First-principles data

When CrFeRhGe (F-43m) is calculated with DFT (PBEsol), the softest optical mode frequency at q = 0 (negative if unstable) is 180.4 1/cm.
When L10 NiPt (P4/mmm) (+4.5% shear strain between [001] and [100]) is calculated with DFT (PBEsol), the calculated band gap is 0.00 eV. In the lab, unstrained Pt0.5Ni0.5 (alloy, disordered fcc, Fm-3m) shows a band gap of 0 eV (a metal, no gap).
When TiPt2Al4 (R-3m) is calculated with r2SCAN meta-GGA, the cell length a is 4.276 Å, the c-axis lattice parameter is 20.88 Å, the ρ is 8.228 g/cc and the mean nearest-neighbor separation is 2.553 Å.
We ran v2-sregTM on CoPd4Zn (P4/mmm) (under 3 GPa) and found that its density of states N(E) averaged over approximately EF ± 0.2 eV is 0.656 states/eV per atom, its spin polarization around the Fermi energy is -46.63 % and its highest spin magnetic moment among all atomic sites is 2.065 μ_B.
When ScRhCoGe (F-43m) (under 15 GPa) is calculated with DFT (PBEsol), the magnetization M is 0.22 μB/atom.
When ordered Al0.625Ga0.375N (C222) (+1.5% uniaxial strain parallel to [100]) is calculated with r2SCAN meta-GGA, the V/N is 8.8 Å³/atom.
When ordered Ti0.75Hf0.25C (Cmmm) is calculated with DFT (PBEsol), the V/N is 10.6 Å³/atom.
When In2B2N3As (P3m1) is calculated with rev-vdW-DF2 (remark: doubtful), the density of states N(E) averaged over approximately EF ± 0.2 eV is 0.430 states/eV per atom.
We ran DFT-LDA on Nb2MoWS6Se2 (P1) and found that its density of states N(E) averaged over approximately EF ± 0.4 eV is 0.490 states/eV per atom.
When La4NiAg2Ga (R-3m) is calculated with SevenNet-l3i5 (machine-learned potential), the V/N is 26.4 Å³/atom.
When Ca4Au2Se (P2_1/m) is calculated with r2SCAN meta-GGA, the ρ is 4.909 g/cc, the mean nearest-neighbor separation is 2.845 Å, the cell length a is 7.238 Å, the unit-cell edge length b is 7.065 Å, the c-axis lattice parameter is 8.620 Å and the β (conventional cell) is 103.6 °.
When GaBiTa2O8 (Cm) (cell parameters taken from InGaTa2O8) is calculated with HSE06 hybrid DFT, the calculated band gap is 3.80 eV.